GeSe$_2$ glass, reaction Ge-Se + HBr → Ge-Br + H-Se of one molecule with one Ge-Se bond, one scissile bond of 2.39 Å selected for a low-lying transition state, with 4 Se around the target Ge and 2 Ge around the leaving Se, whose other bond is at 103° to it by PBE0-D3(BJ) on r²SCAN+rVV10 geometries (remark: barely checked against measurements; a learned potential made the glass; probably about 0.2 eV too low, to judge by coupled cluster on molecules; the highest of 3 saddles; a higher saddle may lie on the way; counted from a lower form of the glass) -> transition-state energy relative to the gas-phase molecule and pristine glass 0.21 eV
(2×1) Si(100) with Cl on every dimer atom, one each, etch step (*Si)SiCl3 + Br(g) → *Si• + SiBrCl3(g) (Br• breaking the last Si-Si back bond; once the site has reacted with 2 Cl2), 1.18 nm² surface cell by rev-vdW-DF2//r²SCAN+rVV10 (remark: r2SCAN+rVV10 missed its lab check on barriers; a lower path may exist; includes the strain of a crowded layer; semilocal DFT tends to lower or remove radicals' barriers; without the halogen atom's spin-orbit coupling) -> transition-state energy relative to the separated reactants 0.10 eV
GeS$_2$ glass, reaction S-S + HBr → S-Br + H-S of one molecule with one S-S bond, representative 2.06 Å S–S bond, attacked S with 1 S + 1 Ge neighbours, leaving S with 1 S + 1 Ge at 94° to the bond by r²SCAN+rVV10 (remark: barely checked against measurements; a learned potential made the glass; probably about 0.2 eV too low, to judge by coupled cluster on molecules) -> transition-state energy relative to the gas-phase molecule and pristine glass 1.25 eV, ΔE‡ relative to the molecule's lowest minimum beside the bond 1.63 eV
SiOCN glass (H atomic fraction 11%, model stoichiometry Si$_{40}$O$_{40}$N$_{18}$C$_{10}$H$_{14}$), reaction Si-N + H2S → Si-SH + H-N of one molecule with one Si-N bond, for one 1.72 Å bond between the attacked Si (bound to 1 O, 3 N) and the leaving N (bound to 1 H, 2 Si, at 116° and 116° to the bond), selected for a low-energy transition state by PBE0-D3(BJ) on r²SCAN+rVV10 geometries (remark: barely checked against measurements; the glass is a bond-switching model; probably about 0.2 eV too low, to judge by coupled cluster on molecules; the attacked bond doesn't fully break) -> transition-state energy relative to the gas-phase molecule and pristine glass 0.06 eV, ΔE‡ relative to the molecule's lowest minimum beside the bond 0.65 eV
amorphous-phase SiO$_2$, θ(F) = 4.1 nm⁻², etch step (*O)SiF3 + Cl(g) → *O• + SiClF3(g) (Cl• breaking the last Si-O back bond, from the Si side; once the site has reacted with 1 HF), initial Si site coordination: 3 F at 1.56/1.56/1.57 Å + 1 O at 1.60 Å, A$_{cell}$ = 1.45 nm² by rev-vdW-DF2//r²SCAN+rVV10 (remark: r2SCAN+rVV10 missed its lab check on barriers; one patch of a glass that a learned potential made; one site of one small amorphous model; semilocal DFT tends to lower or remove radicals' barriers; the surface is metastable, as it has a lower form; without the halogen atom's spin-orbit coupling) -> transition-state energy relative to the separated reactants 0.71 eV